Computed values

When orthorhombic Pt3S (Cmcm) is calculated with vdW-DF-cx, the theoretical E_g is 0.0 eV.
When orthorhombic CaGa2S2Se2 (Cccm) is calculated with SevenNet-l3i5 (machine-learned potential), the K_0 is 34 GPa.